When LaCuPF in P4/nmm, no. 129 is calculated with r2SCAN, the αs (opaque sample) is 64 %, the T_lum (film thickness 10 nm) is 35 %, the width of the photon-energy range with hyperbolic dispersion is 0.00 eV and the average interband contribution to Im(ε) in the 800–2500 nm range is 3.8.
We ran r2SCAN+rVV10 on SbAs in C2/m and found that its αs (opaque sample) is 51 %, its T_lum (film thickness 10 nm) is 16 %, its width of the photon-energy range with hyperbolic dispersion is 0.00 eV and its average interband contribution to Im(ε) in the 800–2500 nm range is 9.3.
When VGa3 in I4/mmm is calculated with r2SCAN, the αs (opaque sample) is 47 %, the T_lum (film thickness 10 nm) is 15 %, the width of the photon-energy range with hyperbolic dispersion is 0.00 eV and the average interband contribution to Im(ε) in the 800–2500 nm range is 17.
When TiCoP in Pnma, no. 62 is calculated with r2SCAN, the αs (opaque sample) is 44 %, the T_lum (film thickness 10 nm) is 21 %, the width of the photon-energy range with hyperbolic dispersion is 0.00 eV and the average interband contribution to Im(ε) in the 800–2500 nm range is 35.
We ran r2SCAN on SrTiNiP2 in I-4m2, no. 119 and found that its αs (opaque sample) is 60 %, its T_lum (film thickness 10 nm) is 31 %, its width of the photon-energy range with hyperbolic dispersion is 0.00 eV and its average interband contribution to Im(ε) in the 800–2500 nm range is 14.
We ran r2SCAN on CeYS2F2 in P4mm, no. 99 and found that its αs (opaque sample) is 81 %, its T_lum (film thickness 10 nm) is 89 % and its average interband contribution to Im(ε) in the 800–2500 nm range is 0.47.
When Nb2NiTe5 in Cmcm, no. 63 is calculated with r2SCAN+rVV10, the αs (opaque sample) is 56 %, the T_lum (film thickness 10 nm) is 34 %, the width of the photon-energy range with hyperbolic dispersion is 0.00 eV and the average interband contribution to Im(ε) in the 800–2500 nm range is 16.
When YSnTe3 in C2/m, no. 12 is calculated with r2SCAN+rVV10, the αs (opaque sample) is 57 %, the T_lum (film thickness 10 nm) is 23 %, the width of the photon-energy range with hyperbolic dispersion is 0.00 eV and the average interband contribution to Im(ε) in the 800–2500 nm range is 3.2.
We ran r2SCAN on Sc2WRu5Si2 in P4/mbm, no. 127 and found that its αs (opaque sample) is 46 %, its T_lum (film thickness 10 nm) is 15 %, its width of the photon-energy range with hyperbolic dispersion is 0.00 eV and its average interband contribution to Im(ε) in the 800–2500 nm range is 21.
When CaAgBi in P-62m, no. 189 is calculated with r2SCAN+rVV10, the αs (opaque sample) is 53 %, the T_lum (film thickness 10 nm) is 18 %, the width of the photon-energy range with hyperbolic dispersion is 0.00 eV and the average interband contribution to Im(ε) in the 800–2500 nm range is 6.9.
We ran r2SCAN on Ti2FeGa2 in I4_1/amd, no. 141 and found that its αs (opaque sample) is 43 %, its T_lum (film thickness 10 nm) is 19 %, its width of the photon-energy range with hyperbolic dispersion is 0.00 eV and its average interband contribution to Im(ε) in the 800–2500 nm range is 37.
When NbP in I41md is calculated with r2SCAN, the αs (opaque sample) is 49 %, the T_lum (film thickness 10 nm) is 22 %, the width of the photon-energy range with hyperbolic dispersion is 0.00 eV and the average interband contribution to Im(ε) in the 800–2500 nm range is 27.
When Nb2Se3 in C2/m, no. 12 is calculated with r2SCAN+rVV10, the αs (opaque sample) is 61 %, the T_lum (film thickness 10 nm) is 44 %, the width of the photon-energy range with hyperbolic dispersion is 0.00 eV and the average interband contribution to Im(ε) in the 800–2500 nm range is 17.
We ran r2SCAN on BaV2P2 in I4/mmm, no. 139 and found that its αs (opaque sample) is 56 %, its T_lum (film thickness 10 nm) is 42 % and its average interband contribution to Im(ε) in the 800–2500 nm range is 24.
We ran r2SCAN+rVV10 on Sr2Bi in I4/mmm, no. 139 and found that its αs (opaque sample) is 66 %, its T_lum (film thickness 10 nm) is 44 %, its width of the photon-energy range with hyperbolic dispersion is 0.06 eV and its average interband contribution to Im(ε) in the 800–2500 nm range is 3.3.
When ScCo2Ga in P4/mmm, no. 123 is calculated with r2SCAN, the αs (opaque sample) is 45 %, the T_lum (film thickness 10 nm) is 17 %, the width of the photon-energy range with hyperbolic dispersion is 0.00 eV and the average interband contribution to Im(ε) in the 800–2500 nm range is 35.
When Ag4SeF2 in Fdd2, no. 43 is calculated with r2SCAN, the αs (opaque sample) is 75 %, the T_lum (film thickness 10 nm) is 66 %, the width of the photon-energy range with hyperbolic dispersion is 0.00 eV and the average interband contribution to Im(ε) in the 800–2500 nm range is 3.3.
We ran r2SCAN on MgTiPt2Bi2 in I-42d, no. 122 and found that its αs (opaque sample) is 50 %, its T_lum (film thickness 10 nm) is 20 %, its width of the photon-energy range with hyperbolic dispersion is 0.00 eV and its average interband contribution to Im(ε) in the 800–2500 nm range is 17.
When Ba2AgAuSb2 in P-6m2, no. 187 is calculated with r2SCAN+rVV10, the αs (opaque sample) is 58 %, the T_lum (film thickness 10 nm) is 22 %, the width of the photon-energy range with hyperbolic dispersion is 0.00 eV and the average interband contribution to Im(ε) in the 800–2500 nm range is 5.1.
When Sc2NiAs2 in P6_3mc, no. 186 is calculated with r2SCAN, the αs (opaque sample) is 51 %, the T_lum (film thickness 10 nm) is 30 %, the width of the photon-energy range with hyperbolic dispersion is 0.00 eV and the average interband contribution to Im(ε) in the 800–2500 nm range is 20.
When LaRhAs2 in R-3m, no. 166 is calculated with r2SCAN, the αs (opaque sample) is 49 %, the T_lum (film thickness 10 nm) is 26 %, the width of the photon-energy range with hyperbolic dispersion is 0.00 eV and the average interband contribution to Im(ε) in the 800–2500 nm range is 31.
When Y8Ge3CTe4 in R-3m is calculated with r2SCAN+rVV10, the αs (opaque sample) is 62 %, the T_lum (film thickness 10 nm) is 43 %, the width of the photon-energy range with hyperbolic dispersion is 0.00 eV and the average interband contribution to Im(ε) in the 800–2500 nm range is 11.
We ran r2SCAN on Ca2YGaO in P4/mmm and found that its αs (opaque sample) is 55 %, its T_lum (film thickness 10 nm) is 29 %, its width of the photon-energy range with hyperbolic dispersion is 0.00 eV and its average interband contribution to Im(ε) in the 800–2500 nm range is 16.
We ran r2SCAN on CrCoRuGa in F-43m and found that its αs (opaque sample) is 41 %, its T_lum (film thickness 10 nm) is 13 % and its average interband contribution to Im(ε) in the 800–2500 nm range is 41.